DFT results

| Crystal | Method | Remark | Reaction energy (each species adsorbed separately) [eV] |
|---|---|---|---|
| surface reaction CHCHCCH_ads → CHCHCC_ads + H_ads on single-crystal Ru(10$\bar{1}$5) | rev-vdW-DF2 | not checked against measurements | -0.25 |